With r2SCAN, we obtain for rhombohedral Rh4Ru (space group R-3m) a bulk modulus B of 293 GPa. With r2SCAN+rVV10, we obtain for the (100) surface of La3CuSi2 (space group Pnma) a specific surface energy of 1.08 J/m^2.